DFT results

r2SCAN+rVV10 run on wurtzite-structure Al0.67Sc0.33N with 6.25% cation-site occupancy by hafnium and 2.08% charge-compensating metal-site vacancies, stress-free, one quasi-random Al28Sc16Hf3N48 cell, uniform polarization reversal through the layered hexagonal structure finished: average displacement of the anions with respect to the cations = 0.891 Å, anion effective charge Z_eff averaged over its displacement = -3.06 e
DFT (r2SCAN) run on Si in Fd-3m, #227, iron interstitial at the extrinsic Frank partial, Burgers vector 1/3⟨111⟩, line along ⟨110⟩, fault plane (111), core structure: 5/7 ring, with every atom fourfold, one defect per 15.4 Å of line (remark: not checked against measurements; an electronic state is unsure) finished: (+1/0) transition level above the bulk valence band maximum for the defect at the dislocation core = 0.25 eV, +1/0 charge-state transition energy in the bulk crystal, away from the dislocation, referenced to the bulk valence band edge = 0.15 eV
DD-RSH-CAM run on zinc-blende ZnTe, substitutional ruthenium on the zinc site (Ru_Zn) (remark: spin-orbit coupling matters here, and is left out; less sure for a partly filled d or f shell) finished: (1+/0) CTL above the VBM = 0.53 eV, donor ionization energy (1+/0) = 2.28 eV, acceptor ionization energy (0/1−) = 1.05 eV, (0/1−) CTL below the CBM = 1.75 eV
r2SCAN+rVV10 run on pristine NiAl(110), surface Al atom (bonded to 6 Ni and 2 Al, and to 2 F of the adsorbate; 0.5 Å above the adsorbate-free surface's top heavy atom) beside reacted WF6 (split into F5W (on Al and Ni) and F (on Al)), coverage 1.08 per nm² (remark: other products may be lower) finished: shortest Al-Ni bond distance = 2.50 Å, length of the longest aluminum–nickel bond = 2.93 Å, lower end of the Al–Al bond-length range = 2.86 Å, longest Al–Al bond length = 2.97 Å, shortest surface–adsorbate Al–F distance = 1.83 Å, maximum Al–F bond distance to the adsorbate = 1.93 Å
DFT (r2SCAN) run on non-crystalline In–Ga–Zn oxide with [In]:[Ga]:[Zn] = 2:1:1, O atom (of a hydroxyl; neighbours Zn at 2.04 Å (which has 4 O), Zn at 2.18 Å (4 O), In at 2.18 Å (6 O); H at 0.989 Å; 0.99 Å from the defect) at interstitial H (charge -1; as a hydroxyl; nearest metals In at 2.5 Å, Zn at 2.5 Å, In at 2.6 Å, In at 2.6 Å and Zn at 2.7 Å) (remark: such values missed their lab check; a learned potential made the glass; metals trap two of the electrons, and in HSE06 such forms are almost never as stable as charge +1) finished: ¹⁷O QCC (C_Q) = -4.60 MHz, quadrupolar asymmetry parameter η_Q = 0.75
PBEsol + Landauer transport run on the bcc V(110) / fcc Rh(111) junction, listed from the bottom up, strained by up to 2.5%, close-packed rows parallel (remark: the same calculation in r2SCAN missed its lab check; an idealized interface; its magnetic state is unsure) finished: spin-up specific resistance = 1.30 fΩ m², spin-down areal resistance = 1.30 fΩ m²
PBEsol on r2SCAN+rVV10 geometries run on TiO2 in the rutile structure with Zr occupying 1 of the Ti sites in 8 formula units, (101) film clamped to the lattice of MoO2, space group P1, the ideal rutile cell's axes (remark: not checked against measurements; for one orientation of the dopants) finished: average Born effective charge of Ti along the a axis = 5.31 e, average Born effective charge of Ti along the b axis = 5.60 e, Born effective charge along c averaged over all Ti ions = 7.29 e, average Born effective charge of Zr along the a axis = 5.53 e, average Born effective charge of Zr along the b axis = 5.98 e, Born effective charge along c averaged over all Zr ions = 7.22 e
optB88-vdW//r2SCAN+rVV10 run on amorphous Al2O3 with 7.2 OH/nm², reaction Mo(C6H6)2 → Mo(C6H6)* + C6H6 at a full inhibitor layer of bis(dimethylamino)dimethylsilane (bound by SiMe2(NMe2)2 + H* → SiC4H12N* + C2H7N; 1.8 per nm²), 1.11 nm² cell (remark: not checked against measurements; a structure isn't fully relaxed; one patch of a glass that a learned potential made; the slab has a lower form) finished: overall reaction energy, separated reactants to separated products = 1.93 eV
DFT (r2SCAN) run on TaAs in I41md, #109, freestanding 0.45 nm thick membrane with (112) surface orientation, made, 4 atomic layers, unlike faces with the top one Ta-terminated, 300 K, current along [1-10] (remark: not checked against measurements; gapped, so only thermal carriers conduct and the value is very unsure) finished: ballistic Landauer conductance per width = 0.0397 G₀/nm, ballistic conductance normalised to cross-sectional area = 0.0068 ×10¹⁵ S/m², specific ballistic conductance (G/A) divided by its bulk value = 0.156, bulk-normalized conductivity (CRTA, same τ as bulk) = 0.0563
r2SCAN+rVV10 run on Ir(111), with a quarter layer of O in fcc hollows (2×2), C atom (bonded to 3 H and Si; one of 3 alike) of intact adsorbed SiHMe3, coverage 0.98 per nm² (remark: at best metastable, as a reacted form is lower) finished: shortest C-H bond distance = 1.09 Å, length of the longest carbon–hydrogen bond = 1.10 Å, C-Si bond distance = 1.85 Å, height above the topmost non-hydrogen atom of the adsorbate-free surface = 2.3 Å
DFT (r2SCAN) run on amorphous oxide of In and Zn in the atomic ratio 2:1, In atom (bonded to 6 O; to 5 O without the defect; 2.65 Å from the defect) at interstitial H (charge -1; as a hydroxyl; nearest metals Zn at 2.6 Å, In at 2.7 Å, In at 2.8 Å, Zn at 2.9 Å and In at 3.1 Å) (remark: not checked against measurements; a learned potential made the glass; it may ionize in a larger cell; metals trap two of the electrons, and in HSE06 such forms are almost never as stable as charge +1; without the cell's charged background, about 0.2 eV higher per unit of positive charge; with the core hole its sign may differ) finished: ΔE_B(In 1s, initial state) with respect to the pristine-film In average = 0.05 eV, initial-state In 1s core-level binding energy shift relative to the same atom in the defect-free structure = 0.16 eV
scalar-relativistic MP2 run on an isolated pair of neutral C and Sr atoms, lowest electronic state found, relative to the separate atoms (remark: not checked against measurements) finished: V(r = 0.9 Å) = 68.66 eV, V(r = 1 Å) = 41.39 eV, V(r = 1.1 Å) = 25.06 eV, V(r = 1.2 Å) = 15.32 eV, V(r = 1.3 Å) = 9.433 eV, V(r = 1.4 Å) = 5.755 eV